1. C vacancy near the interface of SiO2 on the (0001) and (000-1) faces of 4H-SiC, site bound to 4 Si in 4H-SiC, 1.3 Å from interface 1, where its (0001) silicon face meets SiO2: TASK (remark: one site in one model; a metastable level in HSE06; the same calculation in HSE06 missed its lab check) (-1/-2) charge transition level above the VBM of 4H-SiC 2.44 eV